Simulation summary

LaVAl2 [P-1]
functional: DFT-r2SCAN
calculated E$_{g}$: 0.00 eV

TiTcO$_{4}$ [P1, triclinic]
functional: r2SCAN+U
calculated E$_{g}$: 1.19 eV

BiV$_{3}$O$_{6}$ [P2$_{1}$/c, monoclinic]
functional: r2SCAN+U+rVV10
calculated E$_{g}$: 1.16 eV

MoCuAsS [R3m, rhombohedral]
functional: DFT-HSE06
calculated E$_{g}$: 0.59 eV

Al$_{2}$ZrO$_{5}$ [Pbam, orthorhombic]
functional: DFT-HSE06
calculated E$_{g}$: 4.72 eV

ScMnInBi$_{3}$ [P4/nmm, tetragonal]
functional: r2SCAN+rVV10
calculated E$_{g}$: 0.00 eV

FeCN$_{4}$H$_{7}$S [P$\bar{1}$, triclinic]
functional: DFT-HSE06
calculated E$_{g}$: 2.78 eV

Y$_{2}$FeRuC$_{2}$ [Pmmm, orthorhombic]
functional: DFT-r2SCAN
calculated E$_{g}$: 0.00 eV

Mg$_{2}$Zn$_{2}$SiN$_{4}$ [Pbca, orthorhombic]
functional: DFT-r2SCAN
calculated E$_{g}$: 1.52 eV

LaBiO$_{2}$ [P6$_{3}$/mmc, hexagonal], spin-unpolarized
functional: r2SCAN+rVV10
calculated E$_{g}$: 0.00 eV

Mo8Ge [R-3], no spin
functional: DFT-r2SCAN
calculated E$_{g}$: 0.00 eV

Ti$_{8}$RuCu$_{2}$Te [C2/m, monoclinic]
functional: HSE06+D3
calculated E$_{g}$: 0.00 eV

CuGa$_{2}$AsSe$_{2}$ [I$\bar{4}$m2, tetragonal]
functional: DFT-HSE06
calculated E$_{g}$: 0.89 eV

Zr$_{3}$NS$_{4}$O$_{17}$F$_{5}$ [P1, triclinic], start: HSE06
functional: GW (G₀W₀@HSE06)
calculated E$_{g}$: 5.66 eV

MnAlSi [P4/nmm]
functional: DFT-r2SCAN
calculated E$_{g}$: 0.90 eV

Mg$_{8}$VO$_{9}$ [P$\bar{3}$1m, trigonal]
functional: DFT-HSE06
calculated E$_{g}$: 3.43 eV